Simulation summary

When LuTa$_{7}$O$_{19}$ [P$\bar{6}$c2, no. 188] is calculated with r2SCAN, the bulk modulus is 202 GPa.